Simulation summary

Task: estimate the HSE06@PBE result for CsCl-type CsI [Pm-3m].
Answer: calculated band gap Eg 4.57 eV
When it is measured, the band gap is 6.1 eV (300 K, Tl-activated scintillator).